Calculated properties

RPBE predicts that Cl at the Σ5 (210)[001] symmetric tilt grain boundary in fcc Ir (solute coverage 1.21 atoms/nm²) (remark: the same calculation in r2SCAN missed its lab check) has a ΔE_seg of the lowest-energy segregation site vs. the most stable bulk Ir site (negative = favourable) of -1.85 eV.